First-principles data

Formula  System  Theory  Remark  Log10 of the uptake rate on Ru(0001) over that on methylated SiO2 (150 °C)  Log10 of the uptake rate on Ru(0001) over that on methylated SiO2 (250 °C)  Log10 of the uptake rate on Ru(0001) over that on methylated SiO2 (350 °C)
bare Ru(0001) versus amorphous SiO2 with 4.1 Si-CH3 per nm²  initial uptake of RuO4 with no inhibitor, precursor gas at 10 Pa  transition-state theory on rev-vdW-DF2//r²SCAN+rVV10 (no better than guessing on published processes)  this method missed its lab check on sticking probabilities; first steps on ideal surfaces, not a film's selectivity; one patch of a glass that a learned potential made; the slab may have a lower form; this approach missed its lab check on selectivity; uptake on Ru(0001) may be too high; uptake on methylated SiO2 may be too low  14.3  12.3  11.3